Computed values

Task: estimate the PW6B95-D3(BJ)//ωB97X-D3(BJ) result for the reactant complex of the gas-phase abstraction GeCl2 + SiCl3 → GeCl + SiCl4 (doublet) (remark: not checked against measurements).
Answer: enthalpy at 298 K relative to the separated reactants -99.8 kJ/mol

Q: What does DFT (r2SCAN) give for C on P's site at the In core of the 30° Shockley partial in InP [F-43m] (Burgers vector 1/6⟨112⟩, line along ⟨110⟩, glide plane (111), core structure: glide set, with its core atoms paired along the line, one defect per 16.7 Å of line)?
A: The distance from C to its nearest atom (in the bulk, charge -1) is 2.22 Å and the Löwdin charge of C (in the bulk, charge -1) is -0.84 e.

Q: What does RPBE//r2SCAN+rVV10 give for the reaction GeH2C4H9* → GeH3* + CH2C(CH3)2(g) (β-hydride elimination; the group's β H atom goes to the Ge atom that bore the alkyl) at the two atoms of one dimer (Ge-GeH2C4H9 and Ge-H) on otherwise H-covered Si(001)-2×1, with its top layer of Ge (2.36 nm² cell) (remark: not checked against measurements)?
A: The reaction energy (to the separated products) is 0.74 eV, the reaction energy (to the adsorbed products, before desorption) is 0.81 eV and the desorption energy of the gaseous product is -0.07 eV.

Q: What does DFT (PBEsol) give for diffusion of the interstitial C along the coincidence interface of RuAl(110) with Ti-terminated TiN(111) (matched at 13:21 surface cells, rotated by 11.3°, TiN strained by 1.7% and -1.2%) (remark: the same calculation in r2SCAN missed its lab check; an idealized interface)?
A: The migration barrier (along [001]) is 2.40 eV, the migration barrier (along [1-10]) is 2.40 eV, the migration barrier in the easiest direction minus the bulk's is 0.68 eV and the migration barrier in the easiest direction minus the bulk's, plus the segregation energy is -1.05 eV.

Q: What does DD-RSH-CAM give for Nb on Ga's site in CuAu-ordered GaAlAs2 [P-4m2] (an ordered alloy)?
A: The distance from the Nb atom to its nearest neighbour, As (charge -1) is 2.53 Å and the displacement of the Nb atom from the lattice site (charge -1) is 0.05 Å.

Q: What does r2SCAN with HSE06 band edges give for an iridium-on-strontium substitution (Ir_{Sr}) in Aurivillius-phase strontium bismuth tantalate [#36] (in the growth that favours it most, with chemical potentials relative to the elements of 0 eV for Ir and -5.83 eV for Sr) (remark: not checked against measurements)?
A: The formation energy with Fermi level at valence band top (charge +3) is -2.01 eV, the formation energy with Fermi level at valence band top (charge +2) is -0.91 eV, the formation energy with Fermi level at valence band top (charge +1) is 0.72 eV, the formation energy with Fermi level at valence band top (charge 0) is 3.38 eV, the formation energy with Fermi level at valence band top (charge -1) is 5.87 eV and the formation energy with Fermi level in mid gap is 2.61 eV.

Task: estimate the RPBE//rev-vdW-DF2 result for the decomposition of CH3* into CH2* and H* over the Mo/Si-terminated (110) facet of MoSi2 in its tetragonal phase (remark: not checked against measurements).
Answer: reaction energy (each species adsorbed separately) 0.07 eV

Task: estimate the rev-vdW-DF2 result for a cluster of 3 nickel atoms on hydroxylated monoclinic HfO2(-111) with 2.3 terminal OH per nm² and 2.3 bridging OH per nm² (unreacted with the surface) (remark: the same calculation in r2SCAN+rVV10 missed its lab check; rests on an intact structure that is metastable against reacting with the surface).
Answer: energy of the heaped or upright form less the flat-lying form 0.14 eV

Task: estimate the LAK ΔSCF on r2SCAN geometries result for an O atom (neighbours Ga at 1.84 Å (which has 4 O), Ga at 1.91 Å (5 O), In at 2.22 Å (5 O); 2.49 Å from the defect) at an O vacancy (charge 0; the missing O was bonded to 1 In and 2 Ga; nearest metals Ga at 1.5 Å, In at 1.9 Å, Ga at 2.4 Å, Ga at 3.3 Å and Ga at 3.7 Å) in non-crystalline In–Ga–Zn oxide with [In]:[Ga]:[Zn] = 2:3:1 (remark: not checked against measurements; a learned potential made the glass).
Answer: core-level O 1s binding-energy shift (relative to its element's mean in the defect-free film) -0.25 eV

Task: estimate the harmonic transition-state theory on RPBE//rev-vdW-DF2 result for the reaction Mo(CH2CHCH2)Cp(CO)2* → Mo(CH2CHCH2)Cp(CO)* + CO* on Mo(321) precovered with 1.8 CH2CHCH2 per nm² (1.67 nm² cell) (remark: the layer rearranges into a higher form than its reference, and a lower one may exist; the search may have missed a lower arrangement of the layer; may be too fast, as any rise to the separated fragments isn't counted).
Answer: log10 of the reaction probability per collision from the gas (300 °C, if the layer doesn't block it) 0.0

Q: What does DD-r2SCAN give for Au on Zr's site in monoclinic ZrO2 [P21/c] (net spin 1 μB at charge -2 and 0 μB at charge -3, in a metastable form at charge -2) (remark: it has rearranged away from the named sites; one vibration describes it poorly; the host also self-traps holes; such values missed their lab check)?
A: The emission width at 0 K (hole capture at charge -3) is 0.38 eV.

Q: What does r2SCAN+rVV10 give for the etch step (*O)2SiF2 + HF(g) + NH3(g) → (*O)SiF3 + *OH + NH3(g) (HF breaking the Si-O back bond, with NH3 as the proton's relay; once the site has reacted with 2 HF) on bare α-quartz SiO2(0001), closed by siloxane bridges (1.44 nm² cell) (remark: the saddle covers only a later part of the step)?
A: The change in the cell's outward dipole (at the transition state, from the surface before the step) is 0.46 e Å.

Q: What does B3LYP-D4/C-PCM give for the second transition state in the aqueous cleavage of the Si-Si bond of Si(OH)2-Si on an edge of a ten-atom cage cut from silicon and capped with H, as on a (100) face (a cluster model of silicon) by water (helped by NH3) (3 further explicit waters, etchant at 1 mol/L, associative path; at this point: Si-Si breaks)?
A: The Si-Si distance (bond to the leaving group) is 2.686 Å and the magnitude of the imaginary frequency is 110 cm-1.

Task: estimate the G0W0@ωB97X-D3(BJ)//ωB97X-D3(BJ) result for gaseous AlH2(hmds) (name: (bis(trimethylsilyl)amido)dihydridoaluminium).
Answer: binding energy of occupied level 1 (counted from the highest, with levels of like energy grouped) 9.3 eV

Q: What does r2SCAN with half a core hole give for an O atom (neighbours Ga at 1.87 Å (which has 4 O), Zn at 1.99 Å (4 O), Zn at 2.14 Å (4 O), Ga at 2.14 Å (5 O)) in non-crystalline In–Ga–Zn oxide with [In]:[Ga]:[Zn] = 3:1:2 (defect-free, quenched sample 5, 1 eV broadening, energy scale calibrated to ZnO's measured peak) (remark: such values missed their lab check; a learned potential made the glass)?
A: The onset of the O K-edge absorption (where the cross-section reaches 0.25 Mb) is 532.72 eV, the centroid of the O K-edge absorption (over 528 to 548 eV) is 538.64 eV, the peak energy of the O K-edge absorption (1st of 4 peaks) is 535.1 eV, the peak energy of the O K-edge absorption (2nd of 4 peaks) is 537.4 eV, the peak energy of the O K-edge absorption (3rd of 4 peaks) is 541.9 eV and the peak energy of the O K-edge absorption (4th of 4 peaks) is 545.8 eV.

Task: estimate the LAK on r2SCAN geometries result for cubic ZnS (F-43m) doped with Cl on 3.12% of the S sites (8.0×10²⁰ cm⁻³) (periodic array of neutral dopants, at the undoped r2SCAN lattice, no spin-orbit coupling) (remark: the same calculation in HSE06 missed its lab check).
Answer: rise of the absorption edge (undoped host with as many electrons in rigid bands) 1.041 eV, optical effective mass (undoped host with as many electrons in rigid bands) 0.462 m_e and unscreened plasma energy (undoped host with as many electrons in rigid bands) 1.54 eV

Task: estimate the DFT (r2SCAN) result for an unsupported Ø 0.85 nm nanowire with [001] axial orientation, made of ditantalum silicide (Ta2Si) [#140] (18 atoms per repeat, as Ta12Si6) (remark: not checked against measurements; magnetic here, unlike the bulk, perhaps spuriously).
Answer: excess energy over the bulk crystal (0 K) 1.537 eV/atom and excess energy per nominal surface area (0 K) 3.27 J/m²

Q: What does rev-vdW-DF2 give for Si/Ti-terminated Ti5Si3(0001) with one Si atom 2.6 Å below the surface replaced by S (remark: this method missed its lab check on pure metals)?
A: The substitution energy (S taken from gaseous H2S minus H2, Si returned to solid Si) is -0.92 eV.

Q: What does harmonic transition-state theory on RPBE//rev-vdW-DF2 give for HI* dissociation into H* and I* on CO-covered Ru(0001) (CO coverage 9.8 nm⁻²) (1.02 nm² cell) (remark: any barrier to entering the layer is left out; the saddle is mainly another motion than the bond's breaking)?
A: The log10 of the reaction probability per collision from the gas (300 °C, if the layer doesn't block it) is -8.2.

Task: estimate the hybrid DFT (HSE06) result for Hf on Al's site next to Zn on Al's site in alpha-Al2O3 [R-3c] (charge -1, spin 1/2, about C1 symmetry, nucleus: Al with 6 O at 1.81 to 2.00 Å, 3.27 Å from the atom with the most spin).
Answer: quadrupole coupling eQVzz/h of ²⁷Al -3.85 MHz, field-gradient asymmetry η 0.76, net spin on the atom (in its Voronoi cell) 0.007 electrons, net s spin on the atom (in its PAW sphere) 0.001 electrons, net p spin on the atom (in its PAW sphere) 0.001 electrons and net d spin on the atom (in its PAW sphere) 0.002 electrons

Q: What does DFT (r2SCAN) give for an O atom (neighbours Zn at 1.91 Å (which has 3 O), Zn at 2.07 Å (4 O), Zn at 2.14 Å (4 O), In at 2.14 Å (5 O); 2.35 Å from the defect) at an O vacancy (charge +2; the missing O was bonded to 1 In and 3 Zn; nearest metals Zn at 1.7 Å, Zn at 1.9 Å, Zn at 2.5 Å, In at 2.7 Å and Zn at 3.3 Å) in amorphous indium-zinc oxide (1:5 In:Zn) (remark: such values missed their lab check; a learned potential made the glass; includes a lasting rearrangement of the glass)?
A: The quadrupole coupling C_Q of ¹⁷O is -3.21 MHz and the field-gradient asymmetry η is 0.62.

Q: What does DFT (PBEsol) give for the band of the umbrella of CH3 bonded to C (6 modes per cell) at the reacting site after the step Si-H* + Mo(NtBu)2(NMe2)2 → Si-Mo(NtBu)2(NMe2)* + HNMe2 on Si(100)-(2×1)-H phase with all dimers doubly occupied as H–Si–Si–H (1.2 nm² cell) (remark: not checked against measurements; the product may have lower forms; rough, from few k-points)?
A: The infrared intensity (per cell, summed over both in-plane directions) is 50 km/mol.

Task: estimate the RPBE on rescaled rev-vdW-DF2 geometries result for ferromagnetic Ni(111) with one Ni atom at a depth of 2.0 Å replaced by B (remark: the same calculation in rev-vdW-DF2 missed its lab check on pure metals).
Answer: substitution energy (B taken from gaseous BH3 minus 3/2 H2, Ni returned to ferromagnetic solid Ni) -0.18 eV and segregation energy (from the like site 4.0 Å deep, negative if this site is favored) -0.16 eV

Q: What does DFT (r2SCAN) give for an O atom (bonded to 1 In and 2 Ga; 3.97 Å from the defect) at interstitial H (charge +1; as a hydroxyl; nearest metals Ga at 2.4 Å, Ga at 2.5 Å, Ga at 2.6 Å, In at 2.8 Å and Ga at 2.8 Å) in amorphous indium-gallium oxide (1:5 In:Ga) (remark: such values missed their lab check; a learned potential made the glass; the sign means little, as η is near 1)?
A: The quadrupole coupling C_Q of ¹⁷O is 4.39 MHz and the field-gradient asymmetry η is 0.95.